Simulation summary

When an ordered substitutional alloy with In occupying 1/4 of the Ga sites in GaN [P63mc] (B4 (wurtzite) lattice, electrically neutral P3m1 cell of Ga3InN4, layered ordering with all-In (0001) planes, [-12-10] shear deformation on (10-10), all other stresses held at zero) is calculated with r2SCAN, the bond distance r_Ga–N (bond with the largest elongation, shear strain 17.5%) is 2.043 Å, the bond distance r_Ga–N (bond with the largest elongation, shear strain 21%) is 2.057 Å, the bond distance r_Ga–N (bond with the largest elongation, shear strain 24.5%) is 2.069 Å, the bond distance r_Ga–N (bond with the largest elongation, shear strain 28%) is 2.078 Å, the bond distance r_Ga–N (bond with the largest elongation, shear strain 29.8%) is 2.084 Å and the bond distance r_Ga–N (bond with the largest elongation, shear strain 31.5%) is 2.087 Å.